First-principles data

r2SCAN+D3(BJ) predicts that BiMgBaF [P4/nmm] (+2% biaxial strain in the (001) plane) has a total (electronic + ionic) dielectric constant of 16. r2SCAN+D3(BJ)-ATM predicts that HfMgSiO5 [Cc] has a total (electronic + ionic) dielectric constant of 11. r2SCAN+D3(BJ)-ATM gives scheelite-type LuAsO4 a total (electronic + ionic) dielectric constant of 12. DFT-r2SCAN predicts that K2TeO3 [Cc] has a total (electronic + ionic) dielectric constant of 6. DFT-r2SCAN gives Al5As2P3 [R3m] (+1.5% biaxial strain in the (0001) plane) a total (electronic + ionic) dielectric constant of 10. r2SCAN+D3(BJ)-ATM predicts that rhombohedral LaAlO3 [R-3c] (-3% biaxial strain in the (0001) plane) has a total (electronic + ionic) dielectric constant of 24. Measurements on unstrained LaAlO3 (perovskite, R-3c) find a static permittivity of 23 (ceramic, at microwave frequency). r2SCAN+D4 gives CdBaOSe [P63mc] (+1.5% biaxial strain in the (0001) plane) a total (electronic + ionic) dielectric constant of 11. DFT-r2SCAN gives V2Mg3O8 [Cmce] (+1.5% biaxial strain in the (100) plane) a total (electronic + ionic) dielectric constant of 9. In experiments on unstrained V2Mg3O8 (Cmce), the static permittivity is 9.4 (ceramic, microwave frequency).